First-principles data

[SCAN+rVV10] michenerite (PdBiTe), neutral point defect H_i, pure-element reservoirs, 24-atom supercell (remark: doubtful: it includes the strain energy of another functional's geometry): E_f = 0.60 eV
[r²SCAN+SOC] La2Pd4InGe3 (#115), neutral point defect V_Ge (4-fold site), pure-element reservoirs, 30-atom supercell (remark: doubtful: it includes the strain energy of another functional's geometry): E_f = 1.80 eV
[r²SCAN+D3(BJ)] YbSi3 (I4/mmm), neutral B interstitial, 64-atom cell, Yb-rich: E_f = 1.60 eV
[DFT (PBEsol)] NbV4In (#216), neutral point defect v_In, pure-element reservoirs, 24-atom supercell: E_f = 4.49 eV
[DFT (r2SCAN)] In3AlP3As (#25), neutral point defect V_As, pure-element reservoirs, 32-atom supercell: E_f = 2.65 eV
[SOGGA] SnSSe (#160), neutral point defect Se_i, pure-element reservoirs, 24-atom supercell (remark: doubtful: it includes the strain energy of another functional's geometry): E_f = 0.73 eV
[hybrid DFT (HSE06)] ScTi2Ga4 (#139), neutral point defect Ga_Sc, pure-element reservoirs, 28-atom supercell (remark: doubtful: it includes the strain energy of another functional's geometry): E_f = 2.79 eV
[PET-MAD-S 1.6 (machine-learned potential)] In4Ga2As3Sb3 (#1), neutral point defect In_As (site 3 of 3), pure-element reservoirs, 36-atom supercell: E_f = 2.10 eV